Computed values

With ωB97X-D3(BJ), we obtain for the TS of the protolysis In(CH3)Cl2(g) + HCl(g) → InCl3(g) + CH4(g) (singlet path) a breaking indium–carbon bond distance of 2.25 Å, an In-C Mayer bond order (breaking bond) of 0.71, a breaking hydrogen–chlorine bond distance of 1.52 Å, a H-Cl Mayer bond order (breaking bond) of 0.53, a length of the forming In–Cl bond of 2.57 Å and an In–Cl Mayer bond order (forming bond) of 0.49.